Computed values

GGA-PBEsol run on TaNbN in P3m1 finished: K0 = 269 GPa